Calculated properties

## AlI3 adsorbed on Al-terminated θ-CuAl2(001) precovered with 2.2 acetylacetonate groups per square nanometre, 1.83 nm² cell, acac: acetylacetonate
rev-vdW-DF2 results
remark: the layer rearranges into a higher form than its reference, and a lower one may exist; the layer has a lower arrangement that the search missed
shortest Al_ads–Al_surf distance: 2.58 Å
d(I_ads–Al_surf), shortest: 2.84 Å
longest Al-I bond length in the adsorbate: 2.67 Å